{"formula": "indium gallium zinc oxide", "sg": "P2/m, #10", "case": "Au_Ga defect, Ga and Zn ordered in rows, charge 0, atom: O with 1 Ga at 2.03 Å, 2 Zn at 2.03 to 2.04 Å and 1 Au at 2.04 Å, 2.0 Å from the defect", "xc": "HSE06 ΔSCF on r2SCAN geometries", "remark": "such values missed their lab check", "oxygen 1s core-electron binding energy minus its value at the same site in the defect-free lattice [eV]": 0.61, "O 1s XPS chemical shift vs. the mean of all oxygen sites in the defect-free crystal [eV]": 0.67}